Computed values

Compound  System  Functional  Magnetic moment within the Mo's atomic spheres (at 129.74 fs) [μB]  Magnetic moment within the Mo's atomic spheres (at 163.71 fs) [μB]  Magnetic moment within the Mo's atomic spheres (at 206.18 fs) [μB]  Magnetic moment within the Mo's atomic spheres (at 261.39 fs) [μB]  Magnetic moment within the Mo's atomic spheres (at 329.33 fs) [μB]
initially clean Mo(110) surface with S at a coverage of 4.8 × 10¹⁴ cm⁻²  recoil ejection of Mo from the surface, 0 K, 0.84 nm² cell, one trajectory: Mo kicked outward along the normal with 7.765 eV, 10 Mo-Mo and 1 Mo-S bonds to the surface, 1.83 Å below the topmost atom  r²SCAN molecular dynamics  4.29  4.40  4.48  4.53  4.54